GaAlTaScSi2 (C2, no. 5); DFT (PBEsol) (remark: doubtful: it includes the strain energy of another functional's geometry); E_mix (ref. ScTaGa2Si2 and ScTaAl2Si2, both C2): 3.889 meV per atom